Simulation summary

At the WC level, Pb3Ge5 (Amm2) (+0.75% biaxial strain in the (010) plane) shows a theoretical band gap of 0.0 eV.

According to r2SCAN0, Hg1 S5 Zn4 (I-4) has a theoretical band gap of 3.5 eV.

At the HSE level, Br1 Cl1 Cu1 Li4 P1 (Imm2) shows a theoretical band gap of 2.0 eV.

At the N12 level, Al4 Pt1 Rh3 (Pmmm) shows a theoretical band gap of 0.0 eV.